Calculations on a Ruddlesden-Popper Sr₄Ti₃O₁₀ supercell (2 f.u.) in which Pb replaces 4 of the Sr atoms (lowest-energy configuration found, zero stress, SG P1, ideal RP-cell axes a ≤ b) with LDA (remark: the same calculation in PBEsol on the r2SCAN+rVV10 structure missed its lab check) yield an optical permittivity along a of 7.00, an optical permittivity along b of 6.56 and an optical permittivity along c of 6.83.